Simulation summary

crystal  method  remark  hopping rate per path along the step edge, at its foot, at 25 °C [s⁻¹]  hopping rate per path along the step edge, at its foot, at 100 °C [s⁻¹]  hopping rate per path along the step edge, at its foot, at 250 °C [s⁻¹]  hopping rate per path along the step edge, at its foot, at 400 °C [s⁻¹]
isolated Au adatom at the B-type step (triangular microfacet) on Al(111)  transition-state theory on RPBE with r2SCAN+rVV10's prefactor  the same calculation in r2SCAN+rVV10 missed its lab check on barriers  6700  330000  2.8e+07  3.3e+08
one Fe adatom at the A step of Os(0001), the step with a square microfacet  transition-state theory on PBEsol with r2SCAN+rVV10's prefactor  the same calculation in r2SCAN+rVV10 missed its lab check on barriers  6e-05  0.16  1200  180000
isolated Cr adatom at the B-type step (triangular microfacet) on Au(111)  transition-state theory on RPBE with r2SCAN+rVV10's prefactor  the same calculation in r2SCAN+rVV10 missed its lab check on barriers  6.3e+07  5.2e+08  5.8e+09  2.2e+10
Pd adatom at a close-packed Ir(100) step  transition-state theory on PBEsol with r2SCAN+rVV10's prefactor  the same calculation in r2SCAN+rVV10 missed its lab check on barriers  74  11000  3.2e+06  7.4e+07
one Hf adatom at the A step of Ti(0001), the step with a square microfacet  transition-state theory on PBEsol  the same calculation in r2SCAN+rVV10 missed its lab check on barriers; the program warned about an electronic state  180000  4.6e+06  1.9e+08  1.5e+09